Q: What does DFT (PBE) give for a neutral vacant Sb site (Va_Sb) (site 2 of 2) in Al3As2Sb in P3m1, #156 (36-site supercell)?
A: The average outward movement of the atoms coordinating the defect site is -0.235 angstrom and the maximum change in position of a host atom is 0.630 angstrom.

Task: estimate the DFT (PBE) result for neutral Co on the Fe site (Co_Fe) in MoFeCo2P2 in P-62m, #189 (36-site supercell).
Answer: average outward movement of the atoms coordinating the defect site -0.003 angstrom and maximum change in position of a host atom 0.017 angstrom

Task: estimate the DFT (PBE) result for neutral Cd on the Zn site (Cd_Zn) (site 3 of 4) in ordered Cd0.2Zn0.8S0.8Se0.2 in Cm, #8 (30-site supercell).
Answer: average outward movement of the atoms coordinating the defect site 0.152 angstrom and maximum change in position of a host atom 0.152 angstrom

Task: estimate the DFT (PBE) result for a neutral In vacancy (site 2 of 2) in In2GaAs3 in P3m1 (24-atom cell).
Answer: average outward movement of the atoms coordinating the defect site -0.321 angstrom and maximum change in position of a host atom 0.326 angstrom

Task: estimate the DFT (r2SCAN) result for a neutral C vacancy (site 2 of 2) in SnC in P63mc (32-atom cell).
Answer: average outward movement of the atoms coordinating the defect site -0.046 angstrom and maximum change in position of a host atom 0.108 angstrom

Q: What does DFT (PBE) give for a neutral vacant In site (Va_In) (site 1 of 3) in ordered In0.75Al0.25N in R3m, #160 (32-site supercell) (remark: doubtful)?
A: The average outward movement of the atoms coordinating the defect site is 0.145 angstrom.

Q: What does DFT (PBE) give for neutral Mo on the W site (Mo_W) in ordered W0.5Mo0.5N in P63/mmc, #194 (biaxially strained by +0.75% in the (0001) plane (ordered-cell indices), supercell of 32 atoms)?
A: The average outward movement of the atoms coordinating the defect site is 0.011 angstrom and the maximum change in position of a host atom is 0.012 angstrom.

Task: estimate the DFT (PBEsol) result for a neutral vacant Y site (Va_Y) (site 1 of 4) in GaY2N3 in P3m1, #156 (36-site supercell).
Answer: average outward movement of the atoms coordinating the defect site 0.427 angstrom and maximum change in position of a host atom 0.990 angstrom